When ScInSi2O7 (C2, monoclinic) (biaxially strained by +1% in the (001) plane) is calculated with GGA-PBEsol, the lattice constant a is 6.636 Å, the lattice constant b is 8.668 Å, the lattice constant c is 4.673 Å, the density is 4.159 g/cm³, the mean distance to the nearest neighbour is 1.723 Å and the shortest distance from Sc to its first shell of neighbours is 2.090 Å.
When NiCuAl3 (P3m1, trigonal) is calculated with GGA-PBEsol, the lattice constant a is 4.062 Å, the lattice constant c is 4.885 Å, the density is 4.833 g/cm³, the mean distance to the nearest neighbour is 2.425 Å, the shortest distance from Ni to its first shell of neighbours is 2.406 Å and the longest distance from Ni to its first shell of neighbours is 2.744 Å.
When MgInAlO4 (R3m, rhombohedral) (under uniaxial strain of +2.4% in the [0001] direction) is calculated with GGA-PBEsol, the lattice constant a is 3.263 Å, the lattice constant c is 25.77 Å, the density is 4.824 g/cm³, the mean distance to the nearest neighbour is 1.959 Å, the shortest distance from O to its first shell of neighbours is 1.884 Å and the longest distance from O to its first shell of neighbours is 2.188 Å.
When CdI2-type FeI2 (biaxially strained by +2% in the (0001) plane) is calculated with rev-vdW-DF2, the lattice constant a is 4.038 Å, the lattice constant c is 6.544 Å, the density is 5.565 g/cm³, the mean distance to the nearest neighbour is 2.822 Å, the shortest distance from I to its first shell of neighbours is 2.822 Å and the longest distance from I to its first shell of neighbours is 2.822 Å. Experimentally, unstrained FeI2 (CdI2 type, P-3m1) has a = 4.04, c = 6.74 Å. Experimentally, unstrained FeI2 (P-3m1) has a density of 5.315 g/cm³.